DFT results

The Ge–N complex (GeLa–NO) in A-lanthanum(III) oxide (charge +1, spin 1/2, on the O site with 4 La at a mean 2.39 Å, about C1 symmetry, nucleus: La with 6 O at 2.36 to 2.69 Å and 1 N at 2.73 Å, 2.73 Å from the atom with the most spin) was studied in r2SCAN on HSE06 geometries (remark: this charge is never the stable one; the isotropic part lacks core polarization), where its ¹³⁹La isotropic hyperfine coupling constant equals 43.7 MHz and its anisotropic ¹³⁹La hyperfine coupling constant b (A∥ = a + 2b) equals 16.6 MHz.